Computed values

Within r2SCAN+rVV10, the band of the O-H stretch of hydrogen-bonded OH bonded to In and Zn (one mode per cell) at the reacting site after the step O-H* + O-AlMe2* → (O)2AlMe* + CH4 (earlier: AlMe3 monomer binds at O-H and loses Me as CH4) on InGaZnO4 (amorphous, surface OH: 6.9 nm⁻²) (supercell cross-section 1.2 nm²) (remark: one small patch, and a learned potential made the glass; noisy force constants; the product may have lower forms) is found to have a Cartesian spring constant between the bonded atoms along the internuclear axis of 46.4 eV/Å².